When Hf24PbSi7O64 (P1) is calculated with HSE06, the calculated VBM–CBM gap is 4.01 eV.
When Al2Ga3Sc(0001) (P-3m1) is calculated with RPBE, the hydrogen adsorption energy calculated with the RPBE functional is 0.15 eV, the RPBE Ead(CO) is -0.76 eV and the E_ads(H) − E_ads(CO) (RPBE) is 0.92 eV.